First-principles data

We ran r²SCAN+rVV10 on TlSe-type InGaSe2 (space group I4/mcm) and found that its energy of formation is -0.58 eV/atom.